r²SCAN shifted to the HSE06 gap + SOC gives Y3TeI7 (space group P3m1, no. 156) a RI at 589 nm (polarization ⊥ c) of 2.37 and a n (E ∥ c, λ = 589 nm) of 2.27. r²SCAN+U gives Li2Cr2SnO6 (space group Cmce, no. 64) an E above hull of 106 meV/atom, a volumetric mass density of 4.67 g cm⁻³ and a formation enthalpy with spin-orbit coupling of -2.182 eV/atom.